[SevenNet-0 (machine-learned potential)] ordered Zr₀.₂₅Ti₀.₇₅N in I4/mmm: formation energy = -1.74 eV/atom
[SevenNet-0+D3(BJ) (machine-learned potential)] O₈ScSi₂Ta in I4̄m2: formation energy = -3.03 eV/atom
[AM05] GaS₆Y₃ in Cmc2₁ (remark: doubtful: it includes the strain energy of another functional's geometry): formation energy = -1.86 eV/atom
[OFR2] Cr₈Rh in I4/mmm (remark: doubtful: it includes the strain energy of another functional's geometry): formation energy = 0.10 eV/atom
[BEEF-vdW] Lu₂PdPtSi₂ in Pc (remark: doubtful: it includes the strain energy of another functional's geometry): formation energy = -0.91 eV/atom
[r²SCAN] CoIr in P3̄m1: formation energy = 0.05 eV/atom
[PBEsol] BeHg₉Mg₂S₆Te₆ in Cm: formation energy = -0.30 eV/atom
[PBEsol] AlGaHfMgO₆ in R3: formation energy = -2.85 eV/atom
[mBEEF] NbSi₂Ti₂ in P4/mbm: formation energy = -0.72 eV/atom
[r²SCAN] I₉NiPt₂ in P321 (remark: doubtful: it includes the strain energy of another functional's geometry): formation energy = -0.19 eV/atom
[MACE-MPA-0+D3(BJ) (machine-learned potential)] AlGaSe₃ in C2/m: formation energy = -0.64 eV/atom
[PET-MAD-S 1.6 (machine-learned potential)] Pt₂Ta in I4/mmm: formation energy = -0.78 eV/atom
[LDA] Ba₂CaMgN₈ in C2 (remark: doubtful: it includes the strain energy of another functional's geometry): formation energy = -0.87 eV/atom
[SG4] In4NP2As in Cm (remark: doubtful: it includes the strain energy of another functional's geometry): formation energy = 0.00 eV/atom
[SevenNet-l3i5 (machine-learned potential)] Al₄AsInSb₄ in R3m: formation energy = -0.19 eV/atom
[LDA] Pb₃SeTe₂ in Pmmn (remark: doubtful: it includes the strain energy of another functional's geometry): formation energy = -0.40 eV/atom